| Formula | Symmetry | System | Theory | Result |
|---|---|---|---|---|
| Os3Rb2O5Cl7 | C2/c | - | r2SCAN meta-GGA | enthalpy of formation -1.2 eV/atom |
| L12 AgPt3(1 1 1) surface | Pm-3m | top layer AgPt3, then AgPt3 | r2SCAN meta-GGA | outward relaxation of surface Pt atoms relative to the slab center -0.06 Å; outward relaxation of surface Ag atoms relative to the slab center 0.22 Å |